Simulation summary

[DFT (PBEsol)] Y3Pd2In3 [P-62m, hexagonal]: volume = 22.6 Å³/atom
[DFT (r2SCAN)] BeCd2SSe2 [Cm, monoclinic]: transverse speed of sound in a polycrystal = 2.170 km/s, elastic Debye temperature = 253.7 K
[DFT (r2SCAN)] Co2IrNi3Ga2 [P-4m2, tetragonal], (001) plane strained biaxially by -0.75%: lattice constant a = 3.655 Å, lattice constant c = 7.032 Å, density = 11.06 g/cm³, mean distance to the nearest neighbour = 2.511 Å, shortest distance from Co to its first shell of neighbours = 2.516 Å, longest distance from Co to its first shell of neighbours = 2.585 Å
[optPBE-vdW] CuAgIrBr6 [R3, rhombohedral], (0001) plane strained biaxially by +1.2%: theoretical band gap = 0.00 eV
[DFT (r2SCAN)] Ti3Mo2C2N3 [R3m], at 12 GPa: lattice constant a = 2.984 Å, lattice constant c = 37.34 Å, density = 6.946 g/cm³, mean distance to the nearest neighbour = 2.099 Å, shortest distance from Mo to its first shell of neighbours = 2.108 Å, longest distance from Mo to its first shell of neighbours = 2.224 Å
[DFT (r2SCAN)] Au4CdHgBr8 [Amm2]: reflectance at 589 nm = 15.71 %, refractive index at 589 nm = 2.313, extinction coefficient at 589 nm = 0.016, refractive index at 193 nm = 1.697, extinction coefficient at 193 nm = 1.351
[hybrid DFT (HSE06)] Ca3PdGa3Ge2 [P-62m, hexagonal]: density of states within about 0.2 eV of the Fermi level = 0.242 states/eV per atom
[DFT (r2SCAN)] GaBiSe2 [R-3m]: density = 6.880 g/cm³, mean distance to the nearest neighbour = 2.976 Å, lattice constant a = 4.211 Å, lattice constant c = 20.59 Å, mean distance from the Se site to its 6 nearest neighbours = 2.976 Å
[DFT (r2SCAN)] Hg2Zn5S7 [I-4m2, tetragonal], under biaxial strain of -3% in the (001) plane, other dimensions fixed: mean electron effective mass = 0.20 m_e
[r²SCAN+D3(BJ)] C9H4IN3S2 [P21/c, monoclinic]: hole mass (harmonic mean over directions) = 7.023 m_e
[B3PW91] BaMn2F6 [P-31m, trigonal], ferromagnetic alignment: largest spin moment on one atom = 4.630 μB
[BEEF-vdW] Cu2CdGeSe2Te2 [Fmm2, orthorhombic], -1.6% [100] uniaxial strain: density of states within about 0.2 eV of the Fermi level = 0.082 states/eV per atom, energy relative to the unstrained cell = 1.190 meV/atom, uniaxial stress, positive in tension = -0.841 GPa